First-principles data

Calculations on monoclinic Ag₈Al₂Sn in C2/m with DFT-r2SCAN yield an electric field gradient V_zz at Al of -0.54 ×10²¹ V/m², an electric field gradient asymmetry η at the aluminum nucleus of 0.18, a magnitude of the Al quadrupole coupling constant of 1.91 MHz and an Al NQR frequency ν_NQR (highest line) of 0.570 MHz. Calculations on hexagonal Ti₃Ni₂Zn₃ in P6̄2m with DFT-r2SCAN yield a shortest Ti–Ni distance of 2.49 Å and a shortest Ni–Zn distance of 2.60 Å. With DFT-r2SCAN, we obtain for FeCo6Rh in Amm2 a Bader partial charge averaged over Fe sites of 0.38 e, a Bader partial charge averaged over Co sites of 0.04 e and a Bader partial charge averaged over Rh sites of -0.64 e. With DFT-r2SCAN, we obtain for trigonal BaAlSiH in P3m1 a magnitude of the Al quadrupole coupling constant of 4.56 MHz, an Al NQR frequency ν_NQR (highest line) of 1.37 MHz, an electric field gradient V_zz at Si of -1.67 ×10²¹ V/m², an electric field gradient asymmetry η at the silicon nucleus of 0.00, an electric field gradient V_zz at H of 0.50 ×10²¹ V/m² and an electric field gradient asymmetry η at the hydrogen nucleus of 0.00. Calculations on orthorhombic CaBi₃ in Cmcm with r2SCAN+rVV10 yield a ΔE_f of -0.43 eV per atom. With DFT-r2SCAN, we obtain for orthorhombic La₂AgZn₃ in Fmmm a real relative permittivity (n² − k²) at 633 nm of -11 and an absorptive part ε_2 of the complex permittivity for 633 nm light of 15. Calculations on Ti4GeC2Sb in P-6m2 with DFT-r2SCAN yield an unscreened Drude plasma energy of 4.69 eV, a lowest bare plasma energy over all polarisations of 2.91 eV, a lowest plasmon frequency of 17.06 eV, a solar absorptance at zero transmittance of 44 %, a VLT (10 nm film) of 27 % and a bandwidth of hyperbolic dispersion of 0.00 eV. Calculations on CoVSe4 in Cm with r2SCAN+rVV10 yield an Im ε_inter at ħω = 3 eV of 13 and an Im ε_inter at ħω = 5 eV of 7.4. Calculations on La5MgIr3O16 in P-1 with DFT-r2SCAN yield an electric field gradient V_zz at Mg of 0.61 ×10²¹ V/m², an electric field gradient asymmetry η at the magnesium nucleus of 0.82, a magnitude of the Mg quadrupole coupling constant of 2.92 MHz and a Mg NQR frequency ν_NQR (highest line) of 0.795 MHz. With DFT-r2SCAN, we obtain for trigonal La₂Zn₂InGa in P3m1 a bulk modulus B of 62 GPa. Calculations on tetragonal Cs₂Pb(NO₃)₂Cl₂ in I4₁/amd with DFT-r2SCAN yield a bulk modulus B of 24 GPa. Calculations on orthorhombic ordered In₀.₁₂₅Ga₀.₇₅Al₀.₁₂₅ in Amm2 with DFT-r2SCAN yield a reflectivity at 450 nm of 91 %, a reflectivity at 550 nm of 91 %, a reflectivity at 633 nm of 90 % and a reflectivity at 650 nm of 90 %. Calculations on orthorhombic YPd₃Ag₂ in Cmmm with DFT-r2SCAN yield a n(Y 4d) per atom summed over filled states of 2.0, a mean energy of the filled yttrium 4d states measured from the Fermi level of -3.03 eV, a n(Pd 4d) per atom summed over filled states of 9.4, a mean energy of the filled palladium 4d states measured from the Fermi level of -2.69 eV, a n(Ag 4d) per atom summed over filled states of 9.8 and a mean energy of the filled silver 4d states measured from the Fermi level of -4.77 eV. Calculations on tetragonal Rh₂PdInB in P4/mmm with DFT-r2SCAN yield an avg. Im ε_inter for λ from 800 to 2500 nm of 37. As measured, Ga2O3 (β, C2/m) has a bulk modulus of 185 GPa (Voigt average from measured single-crystal stiffnesses). With DFT-r2SCAN, we obtain for rhombohedral Ga₂O₃ in R3m a bulk modulus B of 215 GPa. With DFT-r2SCAN, we obtain for monoclinic Rb₂KInF₆ an energy offset between the first and second valence bands of 0.00 eV.